DFT results

Within r2SCANh, lead orthostannate (Pb2SnO4) [P4_2/mbc] is found to have a net spin moment of 0.00 μB per atom.
TaAg3Po4 [P-43m] was studied in r2SCAN+rVV10, where its net spin moment equals 0.00 μB per atom.
Within HSE06, Zn4O(SeO4)3 [F-43c] is found to have a net spin moment of 0.00 μB per atom.
half-Heusler ZrCoSb was studied in r2SCAN+rVV10, where its net spin moment equals 0.00 μB per atom.
Ba7Nb6O21 [R-3m] was studied in r2SCAN+rVV10, where its net spin moment equals 0.00 μB per atom.
Pb6La2HfSn2Te13 [P-1] was studied in r2SCAN+rVV10, where its net spin moment equals 0.00 μB per atom.
BiAl(AsO3)(BO3) [P1] was studied in r²SCAN, where its net spin moment equals 0.00 μB per atom.
KTl3UO5 [Cm] was studied in r²SCAN, where its net spin moment equals 0.00 μB per atom.
Y3Si4 [Cmcm] was studied in r2SCAN+rVV10, where its net spin moment equals 0.00 μB per atom.
Within r2SCAN+rVV10, Pt13Te23 [P31m] is found to have a net spin moment of 0.00 μB per atom.
radium carbonate (RaCO3) [Pmmn] was studied in r2SCAN+rVV10, where its net spin moment equals 0.00 μB per atom.
K2Y4Sn2S11 [P4/ncc] was studied in r2SCAN+rVV10, where its net spin moment equals 0.00 μB per atom.